DFT results

crystal, symmetry, method, remark, calculated band-gap energy [eV]
TcZr2, "Cmcm, no. 63", r²SCAN, -, 0.00
Tl4LaBa3, "P4/mmm, no. 123", r²SCAN, -, 0.00
SnBa3N, "P21/c, no. 14", r2SCANh, -, 0.50
Dy2SrO4, "Pnma, no. 62", r2SCAN0, 4f levels left out, 6.35
La3Ge2Cl, "Immm, no. 71", HSE, -, 0.00
SnZnCu2S4, "Pc, no. 7", r²SCAN, -, 0.51
CuIr, "R-3m, no. 166", r²SCAN, -, 0.00
famatinite-type Ga3InP4, -, HSE, -, 2.23
BaSr2OsO6(O2), P2/m, HSE, -, 1.16
rhombohedral HoOF, -, HSE, 4f levels left out, 6.77
Al2SiSe, "I-42d, no. 122", HSE, -, 1.79
Au3RbSe2, "P-3m1, no. 164", r2SCAN+rVV10, -, 1.59